Relaxed structures from a DFT study of the etch step (*Ge)SiCl3 + H(g) → *Ge• + SiHCl3(g) (H• breaking the last Si-Ge back bond, from the Si side; once the site has reacted with 2 Cl2) on Si0.5Ge0.5(100)-(2×1), with one Cl on each dimer atom

They can include metastable forms, forms that only their symmetry keeps from distorting, and reference structures, such as a clean host or a free molecule. Many lattices were held, and may come from another functional. Learned potentials proposed many of the starting structures, and made any amorphous part.

A slab (12 Cl, 28 Ge, 17 H and 28 Si atoms, net moment 1 μB), relaxed in r2SCAN+rVV10 with the first 32 atoms held:
85
Lattice="11.0667 0 0 0 11.0667 0 0 0 27.5" pbc="T T F"
H 3.596 0.844 6.008
H 9.13 0.837 6.005
H 4.705 1.918 6.013
H 10.255 1.961 6.027
H 0.814 3.578 6.035
H 6.37 3.603 6.013
H 1.926 4.693 6.019
H 7.489 4.716 6.039
H 9.122 6.337 6.039
H 3.593 6.367 6
H 4.722 7.495 6.027
H 10.248 7.492 6.04
H 0.82 9.111 6.042
H 6.348 9.117 6.04
H 1.931 10.231 6.012
H 7.464 10.232 6.009
Ge 2.767 0 6.954
Ge 8.3 0 6.954
Si 0 2.767 6.954
Ge 5.533 2.767 6.954
Ge 2.767 5.533 6.954
Si 8.3 5.533 6.954
Si 0 8.3 6.954
Si 5.533 8.3 6.954
Si 1.383 1.383 8.337
Ge 6.917 1.383 8.337
Si 4.15 4.15 8.337
Ge 9.683 4.15 8.337
Si 1.383 6.917 8.337
Si 6.917 6.917 8.337
Ge 4.15 9.683 8.337
Ge 9.683 9.683 8.337
Si 2.689 2.812 9.664
Si 0.036 5.51 9.703
Ge 5.605 5.501 9.71
Ge 2.742 8.301 9.732
Si 8.255 8.285 9.687
Si 5.533 11.046 9.707
Ge -0.001 0.047 9.794
Ge 8.338 2.765 9.779
Ge 4.057 1.362 10.959
Ge 9.607 6.834 11.017
Si 1.318 4.115 11.136
Si 6.984 4.153 11.138
Ge 4.254 6.965 11.096
Si 1.363 9.656 11.124
Ge 6.916 9.673 11.143
Si 9.741 1.492 11.231
Ge 5.514 2.72 12.316
Si 2.712 0 12.403
Ge 2.844 5.498 12.367
Ge 10.959 8.237 12.43
Ge 8.326 0.078 12.532
Si 8.326 5.508 12.55
Si 5.548 8.321 12.623
Si 11.041 2.841 12.72
Ge 4.206 4.109 13.804
Ge 1.564 6.994 13.755
Si 4.114 9.795 13.816
Si 9.759 9.763 13.823
Si 1.396 1.322 13.891
Ge 6.758 1.36 13.897
Si 6.915 6.824 13.891
Ge 9.602 4.238 14.246
Si 4.924 0.458 15.136
Ge 3.273 2.247 15.06
Si 5.91 5.084 15.137
Ge 8.423 8.281 15.089
Ge 2.297 8.902 15.062
Si 0.496 10.573 15.103
Ge 7.532 3.232 15.185
Cl 1.503 5.326 15.284
Cl 10.265 7.467 16.039
Si 10.305 4.795 16.631
Cl 10.67 2.768 16.831
Cl 7.426 9.163 16.768
Cl 5.172 5.693 16.939
Cl 7.403 2.247 17.133
Cl 2.952 2.8 17.126
Cl 2.688 8.257 17.08
Cl 0.03 10.758 17.084
Cl 4.903 11.029 17.117
Cl 8.437 5.268 17.423
Cl 0.406 5.497 18.187
H 9.167 2.644 19.573

A slab (9 Cl, 28 Ge, 16 H and 27 Si atoms, net moment 1 μB), relaxed in r2SCAN+rVV10 with the first 32 atoms held:
80
Lattice="11.0667 0 0 0 11.0667 0 0 0 27.5" pbc="T T F"
H 3.596 0.844 6.008
H 9.13 0.837 6.005
H 4.705 1.918 6.013
H 10.255 1.961 6.027
H 0.814 3.578 6.035
H 6.37 3.603 6.013
H 1.926 4.693 6.019
H 7.489 4.716 6.039
H 9.122 6.337 6.039
H 3.593 6.367 6
H 4.722 7.495 6.027
H 10.248 7.492 6.04
H 0.82 9.111 6.042
H 6.348 9.117 6.04
H 1.931 10.231 6.012
H 7.464 10.232 6.009
Ge 2.767 0 6.954
Ge 8.3 0 6.954
Si 0 2.767 6.954
Ge 5.533 2.767 6.954
Ge 2.767 5.533 6.954
Si 8.3 5.533 6.954
Si 0 8.3 6.954
Si 5.533 8.3 6.954
Si 1.383 1.383 8.337
Ge 6.917 1.383 8.337
Si 4.15 4.15 8.337
Ge 9.683 4.15 8.337
Si 1.383 6.917 8.337
Si 6.917 6.917 8.337
Ge 4.15 9.683 8.337
Ge 9.683 9.683 8.337
Ge 0.009 0.019 9.746
Si 2.723 2.806 9.671
Si 0.051 5.513 9.696
Ge 5.559 5.529 9.745
Ge 2.749 8.285 9.737
Si 8.249 8.303 9.686
Si 5.54 11.05 9.718
Ge 8.316 2.76 9.772
Ge 4.113 1.39 11.005
Ge 9.677 6.915 10.984
Si 9.673 1.36 11.146
Si 1.36 4.125 11.119
Si 6.985 4.18 11.13
Si 1.405 9.697 11.083
Ge 4.154 6.933 11.205
Ge 6.884 9.658 11.173
Ge 5.541 2.784 12.398
Si 8.366 5.583 12.449
Ge 11.049 8.311 12.399
Si 2.774 11.046 12.405
Si 0.007 2.675 12.457
Ge 8.294 0.025 12.614
Ge 2.7 5.534 12.585
Si 5.504 8.313 12.659
Si 1.389 1.291 13.792
Ge 9.612 3.998 13.823
Si 6.945 6.832 13.85
Ge 4.196 4.147 13.91
Si 9.782 9.696 13.858
Si 4.083 9.778 13.925
Ge 6.758 1.383 13.998
Ge 1.26 6.954 13.962
Ge 3.163 2.276 15.059
Ge 8.416 8.221 15.132
Ge 2.203 8.879 15.133
Si 0.463 10.632 15.102
Si 4.867 0.53 15.205
Ge 7.696 3.287 15.183
Si 6.017 5.097 15.151
Cl 0.078 4.511 15.334
Cl 7.134 9.446 16.374
Cl 9.599 7.13 16.575
Cl 10.97 0.119 16.989
Cl 2.581 2.854 17.066
Cl 5.561 5.69 17.051
Cl 5.021 0.387 17.244
Cl 8.305 2.882 17.212
Cl 2.73 8.404 17.181

A slab (9 Cl, 28 Ge, 16 H and 27 Si atoms, net moment 1 μB), relaxed in r2SCAN+rVV10 with the first 32 atoms held:
80
Lattice="11.0667 0 0 0 11.0667 0 0 0 27.5" pbc="T T F"
H 3.596 0.844 6.008
H 9.13 0.837 6.006
H 4.704 1.918 6.013
H 10.255 1.961 6.027
H 0.814 3.578 6.035
H 6.37 3.603 6.013
H 1.926 4.693 6.019
H 7.489 4.716 6.039
H 9.122 6.337 6.039
H 3.593 6.368 6
H 4.722 7.494 6.027
H 10.248 7.492 6.04
H 0.82 9.111 6.042
H 6.348 9.117 6.04
H 1.931 10.231 6.012
H 7.464 10.232 6.009
Ge 2.767 0 6.954
Ge 8.3 0 6.954
Si 0 2.767 6.954
Ge 5.533 2.767 6.954
Ge 2.767 5.533 6.954
Si 8.3 5.533 6.954
Si 0 8.3 6.954
Si 5.533 8.3 6.954
Si 1.383 1.383 8.337
Ge 6.917 1.383 8.337
Si 4.15 4.15 8.337
Ge 9.683 4.15 8.337
Si 1.383 6.917 8.337
Si 6.917 6.917 8.337
Ge 4.15 9.683 8.337
Ge 9.683 9.683 8.337
Si 2.726 2.804 9.669
Si 0.053 5.513 9.695
Ge 5.558 5.524 9.706
Ge 2.737 8.295 9.732
Si 8.253 8.308 9.686
Si 5.543 11.053 9.719
Ge 0.007 0.018 9.782
Ge 8.327 2.748 9.781
Ge 4.107 1.381 11.009
Ge 9.645 6.882 10.98
Si 1.371 4.13 11.116
Si 6.939 4.158 11.082
Ge 4.206 6.968 11.142
Si 1.383 9.653 11.134
Si 9.707 1.404 11.208
Ge 6.913 9.686 11.175
Ge 5.556 2.757 12.403
Si 8.288 5.541 12.387
Si 2.758 11.05 12.408
Si 0.01 2.772 12.54
Ge 2.821 5.514 12.49
Ge 11.01 8.224 12.459
Ge 8.333 0.029 12.647
Si 5.514 8.347 12.634
Si 1.394 1.315 13.801
Ge 9.659 4.229 13.842
Si 6.919 6.838 13.798
Ge 4.232 4.143 13.911
Ge 1.511 6.98 13.904
Si 9.792 9.656 13.914
Si 4.133 9.839 13.911
Ge 6.838 1.439 14.028
Ge 3.18 2.288 15.064
Si 6.038 5.12 15.144
Ge 8.375 8.174 15.139
Ge 2.29 8.94 15.148
Si 0.488 10.636 15.111
Si 4.925 0.581 15.21
Ge 7.794 3.386 15.174
Cl 0.99 5.478 15.435
Cl 7.085 9.419 16.355
Cl 9.373 6.945 16.607
Cl 11.002 0.075 17.012
Cl 5.532 5.721 17.029
Cl 2.533 2.812 17.065
Cl 8.319 2.92 17.224
Cl 2.756 8.404 17.186
Cl 5.026 0.397 17.25

A free molecule (3 Cl, 1 H and 1 Si atoms), relaxed in r2SCAN+rVV10:
5
pbc="F F F"
Si 1.331 -0.328 0.187
Cl -2.232 -1.084 -1.346
Cl 0.062 1.346 0.241
Cl 2.546 0.065 1.82
H -1.708 0.001 -0.902

A slab (12 Cl, 28 Ge, 17 H and 28 Si atoms, net moment 1 μB), relaxed in r2SCAN+rVV10 with the first 32 atoms held:
85
Lattice="11.0667 0 0 0 11.0667 0 0 0 25" pbc="T T F"
H 3.596 0.844 6.008
H 9.13 0.837 6.005
H 4.705 1.918 6.013
H 10.255 1.961 6.027
H 0.814 3.578 6.035
H 6.37 3.603 6.013
H 1.926 4.693 6.019
H 7.489 4.716 6.039
H 9.122 6.337 6.039
H 3.593 6.367 6
H 4.722 7.495 6.027
H 10.248 7.492 6.04
H 0.82 9.111 6.042
H 6.348 9.117 6.04
H 1.931 10.231 6.012
H 7.464 10.232 6.009
Ge 2.767 0 6.954
Ge 8.3 0 6.954
Si 0 2.767 6.954
Ge 5.533 2.767 6.954
Ge 2.767 5.533 6.954
Si 8.3 5.533 6.954
Si 0 8.3 6.954
Si 5.533 8.3 6.954
Si 1.383 1.383 8.337
Ge 6.917 1.383 8.337
Si 4.15 4.15 8.337
Ge 9.683 4.15 8.337
Si 1.383 6.917 8.337
Si 6.917 6.917 8.337
Ge 4.15 9.683 8.337
Ge 9.683 9.683 8.337
Si 2.729 2.792 9.655
Si 0.027 5.517 9.69
Ge 5.614 5.486 9.716
Ge 2.746 8.291 9.721
Si 8.245 8.299 9.705
Si 5.537 11.055 9.714
Ge 11.051 0.049 9.791
Ge 8.327 2.767 9.79
Ge 4.094 1.366 11.008
Ge 9.592 6.827 11.026
Si 1.361 4.129 11.057
Ge 4.272 6.967 11.083
Si 1.35 9.642 11.089
Si 9.726 1.493 11.24
Si 6.967 4.133 11.182
Ge 6.923 9.726 11.176
Ge 2.82 5.525 12.322
Ge 5.521 2.722 12.448
Ge 10.939 8.256 12.406
Si 2.721 11.012 12.367
Ge 8.299 0.144 12.641
Si 0.081 2.836 12.598
Si 8.309 5.503 12.574
Si 5.55 8.336 12.604
Ge 1.504 6.975 13.71
Si 1.394 1.271 13.795
Ge 4.086 4.125 13.828
Si 4.069 9.737 13.821
Si 9.739 9.751 13.83
Si 6.9 6.858 13.887
H 8.634 2.82 13.98
Ge 6.704 1.373 14.133
Ge 9.597 4.043 14.089
Ge 3.18 2.206 15.055
Cl 1.26 5.308 15.133
Si 5.666 5.298 15.131
Ge 8.414 8.286 15.117
Ge 2.233 8.843 15.051
Si 0.491 10.56 15.066
Si 4.802 0.387 15.19
Ge 6.938 3.298 15.712
Cl 10.116 7.332 16.096
Si 9.558 4.18 16.64
Cl 7.425 9.332 16.719
Cl 4.864 6.157 16.795
Cl 2.457 2.626 17.047
Cl 9.34 2.18 17.106
Cl 2.4 8.216 17.109
Cl 0.151 10.777 17.067
Cl 4.659 10.823 17.132
Cl 5.88 2.762 17.545
Cl 8.081 5.324 17.544
Cl 0.046 4.688 17.866
